We ran r2SCAN+rVV10 on the band of the O-H stretch of OH bonded to Si (one mode per cell) at the reacting site before the step O-SiMe3* + ZnEt2 → O-ZnEt* + SiMe3Et (earlier: SiMe3(NMe2) binds at O-H and loses NMe2 as HNMe2) on α-cristobalite SiO2(101) with 4.9 single silanols per nm² (1.6 nm² cell) and found that its average bond length for the stretching mode is 0.963 Å and its bond-projected interatomic force constant in Cartesian coordinates is 48.9 eV/Å².
When the band of the Al-O stretch of OH bonded to two Al and Hf (the higher in wavenumber of 2 such; one mode per cell) at the reacting site after the step O-H* + O-HfCl3* → (O)2HfCl2* + HCl (earlier: HfCl4 binds at O-H and loses Cl as HCl) on OH-terminated α-Al2O3(0001) with 15.3 bridging OH nm⁻² (1.4 nm² cell) is calculated with r2SCAN+rVV10 (remark: the product may have lower forms), the average bond length for the stretching mode is 1.818 Å and the bond-projected interatomic force constant in Cartesian coordinates is 10.8 eV/Å².
When the band of the C-H stretch of CH bonded to two C and Ru (4 modes per cell) at the reacting site after the step O-H* + Ru(EtCp)(dmpd) → O-Ru(EtCp)* + Hdmpd (dmpd = 2,4-dimethylpentadienyl) on hydroxylated (-111) face of monoclinic-phase HfO2 with singly coordinated OH at 2.3 nm⁻² and bridging OH at 2.3 nm⁻² (1.3 nm² cell) is calculated with GGA-PBEsol (remark: the product may have lower forms), the average bond length for the stretching mode is 1.093 Å.
When the band of the antisymmetric N-H stretch of NH2 bonded to Hf (the higher in wavenumber of 2 such; one mode per cell) at the reacting site before the step N-HfCl(NH2)2* + NH3 → N-Hf(NH2)3* + HCl (earlier: HfCl4 binds at N-H and loses Cl as HCl, then NH3 replaces the grafted group's Cl with NH2, releasing HCl (twice)) on β-Si3N4(0001) with 6.0 NH2 and 6.0 NH per nm² (1.5 nm² cell) is calculated with r2SCAN+rVV10, the average bond length for the stretching mode is 1.012 Å and the bond-projected interatomic force constant in Cartesian coordinates is 41.7 eV/Å².
When the band of the Ga-O stretch of OH bonded to Ga (one mode per cell) at the reacting site before the step O-Si(SiCl3)Cl2* + H2O → O-Si(SiCl3)Cl(OH)* + HCl (earlier: Si2Cl6 binds at O-H and loses Cl as HCl; SiCl3 = trichlorosilyl) on amorphous InGaZnO4 with a surface OH density of 6.9 nm⁻² (1.2 nm² cell) is calculated with r2SCAN+rVV10 (remark: one small patch, and a learned potential made the glass), the average bond length for the stretching mode is 1.825 Å and the bond-projected interatomic force constant in Cartesian coordinates is 16.1 eV/Å².
We ran GGA-PBEsol on the band of the Si-H stretch of SiH bonded to three Si (2 modes per cell) at the reacting site after the step SiHCl3(g) → SiHCl2* + Cl* (at two bonded surface atoms (bare Ge and bare Ge)) on otherwise H-covered Si(110) (1.3 nm² cell) (remark: the product may have lower forms) and found that its average bond length for the stretching mode is 1.504 Å.
When the band of the antisymmetric C-H stretch of CH3 bonded to C (6 modes per cell) at the reacting site after the step SiH3(NiPr2) → SiH3* + NiPr2* on bare Ru(0001) surface (1.0 nm² cell) is calculated with rev-vdW-DF2 (remark: the product may have lower forms), the average bond length for the stretching mode is 1.101 Å.